Ni2InRhO6 (space group R3) by DFT (r2SCAN) => volume 10.3 Å³/atom